Si8CGe7 [Pm] by LDA => electronic density of states near the Fermi level (within about 0.4 eV) 0.077 states/eV per atom